DFT results

- cesium tin lead bromide (Cs₃SnPb₂Br₉) [P3̄m1]: DFT (r2SCAN) average volume per atom 41.1 A^3/atom
- PbSi2Ge3 [P3m1]: DFT (PBE) average volume per atom 25.4 A^3/atom